reaction Cu(acac)2* → Cu(CH3C(O)CHC(CH2)O)(acac)* + H* on Al-terminated θ-CuAl2(001), acac: acetylacetonate
functional: optB88-vdW//rev-vdW-DF2
remark: the same calculation in rev-vdW-DF2 missed its lab check; it probably has a faster way to split
ETS relative to the gas-phase reactant: -3.79 eV

dissociation of adsorbed SiH2I2 into SiHI2* and H* on Si-terminated t-MoSi2(112) (tetragonal)
functional: RPBE//rev-vdW-DF2
ETS relative to the gas-phase reactant: 0.49 eV